First-principles data

| formula | system | method | remark | result |
|---|---|---|---|---|
| the aqueous cleavage of the Si-C bond of Si(OH)3-CH2SiH3 (a cluster model of SiC or SiCO) by water | 3 further explicit waters, in pure water, associative path | ωB97M-V/C-PCM//B3LYP-D4 | this method missed its lab check | reactant-complex free energy at 25 °C, referenced to the free reactants 10.4 kJ mol⁻¹; Gibbs energy of the addition intermediate at 25 °C measured from the isolated reactants 116.2 kJ mol⁻¹; free energy of the second transition state (Si–C bond breaking, 2 hydrogen transfers) with respect to the isolated reactants at 25 °C 191.3 kJ mol⁻¹; G_rel of the product complex (25 °C, reference: infinitely separated reactants) -68.5 kJ mol⁻¹ |
| dissociative electron attachment to gas-phase La(NH2) giving NH2⁻ and La | - | r2SCAN-D4//ωB97X-D3(BJ) | not checked against measurements; an atom's spin-orbit lowering may be too small | Eth (thermochemical, 0 K) 3.29 eV |
| a free-standing (001) film of 12 cation layers cut from polar orthorhombic (Pca21) HfO2 | polar axis c, 1×2 cell, with 1 × (O²⁻ added on the positive face and O²⁻ taken off on the negative face) per 52 Å² cell | PBEsol on r2SCAN+rVV10 geometries | not checked against measurements; rough, as the bare film leaves this phase | (E − E_bare)/N for N charge pairs placed on the film's surfaces 1.796 eV |
| CH4 adsorbed on β-Si3N4(0001) with 6.0 OH and 6.0 NH per nm² | coverage 0.67 per nm², intact | RPBE-D3//r2SCAN+rVV10 | not checked against measurements; the surface is metastable, as it has a lower form | E_ads (negative for stable adsorption) -0.16 eV |
| gas-phase reaction Rh(Me-amd)(CO) + H2O → RhH(Me-amd)(OH)(CO) | Me-amd: N,N'-dimethylacetamidinate | transition-state theory with Eckart tunneling on ωB97M-V//ωB97X-D3(BJ) | this method missed its lab check on rates; may be far slower at low pressure | log10 P_rxn (per collision, T = 100 °C, high-pressure limit) -8.1; log10 P_rxn (per collision, T = 200 °C, high-pressure limit) -7.4; log10 P_rxn (per collision, T = 300 °C, high-pressure limit) -6.9; log10 P_rxn (per collision, T = 400 °C, high-pressure limit) -6.5 |
| gas-phase ion-pair formation e⁻ + GaH(OEt) → GaH⁻ + OEt⁺ (rearranged) + e⁻ | - | CCSD(T)//ωB97X-D3(BJ) | not checked against measurements | Eth (thermochemical, 0 K) 8.56 eV |
| Al at the bcc Mo Σ19 (116)[1-10] symmetric tilt boundary | substitutional at the most open Mo site, one solute per 0.61 nm² | r²SCAN | this method missed its lab check | impurity segregation energy with respect to the substitutional position in bulk Mo (negative = attractive) -0.06 eV |
| gaseous AlMe(NHMe) | name: methyl(methylamido)aluminium | ωB97M-V without VV10//ωB97X-D3(BJ) | - | permanent dipole moment 0.61 D |